Computed values

r2SCAN+rVV10 shifted to the HSE06 gap run on C9H9Cl2NO [#2] finished: refractive index at 589 nm (at 43° from a) = 1.60, refractive index at 589 nm (at 23° from b) = 1.77, refractive index at 589 nm (at 9° from c) = 1.97